At the r2SCAN meta-GGA level, Rb6(AsF6)F6 in R-3 shows an absolute value of the nuclear quadrupole coupling constant of arsenic of 1.48 MHz and a highest As NQR frequency of 0.739 MHz. At the r2SCAN meta-GGA level, hexagonal TiS (titanium monosulphide) in P-6m2 shows a plasma frequency of 1.32 eV, a square root of the mean-square Fermi velocity of 2.60 ×10⁵ m/s, an electrical resistivity times electron MFP of 86.1 ×10⁻¹⁶ Ω m², a minimum plasma frequency of 1.27 eV, a maximum plasma energy ħω_p of 1.41 eV and a resistivity–mean free path product along the best axis of 81.0 ×10⁻¹⁶ Ω m². At the HSE06 hybrid DFT level, tetragonal Ba2ZrVO6 in I4/mmm shows a size of the largest magnetic moment inside any vanadium atomic sphere of 0.78 Bohr magnetons. According to r2SCAN+rVV10, Rb2PbI2Br2 in I4/mmm has an absolute value of the nuclear quadrupole coupling constant of bromine of 130 MHz and a highest Br NQR frequency of 66.4 MHz. At the r2SCAN meta-GGA level, cubic Nb3Co3N in Fd-3m shows a niobium electric field gradient (Vzz) of 3.98 ×10²¹ V/m², an EFG asymmetry (Nb) of 0.43, an absolute value of the nuclear quadrupole coupling constant of niobium of 30.8 MHz, a highest Nb NQR frequency of 5.06 MHz, a nitrogen electric field gradient (Vzz) of -0.56 ×10²¹ V/m² and an EFG asymmetry (N) of 0.00. According to r2SCAN+rVV10 shifted to the HSE06 gap, trigonal RbTlB2Cl8 in P-3 has a n(E ⊥ c) at 589 nm of 1.75 and an index of refraction along c at a wavelength of 589 nm of 1.74. At the r2SCAN meta-GGA level, Zr2PtAl2 in P4/mbm shows a DOS at EF of 0.32 per eV per atom. At the r2SCAN meta-GGA level, orthorhombic SrPt6Au6 in Immm shows a plasma frequency of 4.36 eV, a square root of the mean-square Fermi velocity of 5.04 ×10⁵ m/s, an electrical resistivity times electron MFP of 14.1 ×10⁻¹⁶ Ω m², a minimum plasma frequency of 4.14 eV, a maximum plasma energy ħω_p of 4.52 eV and a resistivity–mean free path product along the best axis of 13.2 ×10⁻¹⁶ Ω m². According to HSE06 hybrid DFT, 6-manganese tetraphosphide has a calculated minimum direct energy gap of 1.71 eV and a calculated band gap in the presence of spin-orbit coupling of 1.63 eV. As measured, it has a band gap of 0.54 eV (triclinic 6-layer (6L), single crystal, 300 to 420 K, thermal gap, twice the resistivity activation energy, resistivity vs temperature). At the r2SCAN+U level, monoclinic KMgFe(PO4)2 in P2_1/c shows a magnetic moment per atom of 0.00 μ_B/atom. According to r2SCAN meta-GGA, Au3Sb2 in R-3m has a plasma frequency of 7.72 eV, a square root of the mean-square Fermi velocity of 11.1 ×10⁵ m/s, an electrical resistivity times electron MFP of 9.57 ×10⁻¹⁶ Ω m², a minimum plasma frequency of 6.95 eV, a maximum plasma energy ħω_p of 8.08 eV and a resistivity–mean free path product along the best axis of 8.97 ×10⁻¹⁶ Ω m². According to r2SCAN meta-GGA, Y2FeCoSi2 in P-4m2 has a resistivity × MFP, worst axis of 26.5 ×10⁻¹⁶ Ω m² and a current spin polarization of -8 %. According to r2SCAN meta-GGA, Na2CrZrSe4 in P2/m has a magnetic moment per atom of 0.50 μ_B/atom. At the r2SCAN meta-GGA level, orthorhombic La3Ag5Zn6 in Immm shows an interband part of Im ε(ω) at a photon energy of 0.5 eV of 96, an interband part of Im ε(ω) at a photon energy of 0.75 eV of 72, an interband part of Im ε(ω) at a photon energy of 1 eV of 46, an interband part of Im ε(ω) at a photon energy of 1.25 eV of 34, an interband part of Im ε(ω) at a photon energy of 1.5 eV of 24 and an interband part of Im ε(ω) at a photon energy of 2 eV of 16. According to r2SCAN meta-GGA, BaY2Ga6 in P6/mmm has a nearest-neighbour Ga–Ga distance of 2.39 Å, an Y–Ga nearest-neighbor distance of 3.30 Å and a Ba–Ga nearest-neighbor distance of 3.34 Å. According to r2SCAN + spin-orbit coupling, La2SeS2 in P-3m1 has a valence-band spin splitting of 0.00 meV, a valence-band spin-splitting strength αv of 0.00 eV Å, a conduction-band spin splitting of 0.00 meV and a spin-splitting strength α in the conduction band of 0.00 eV Å.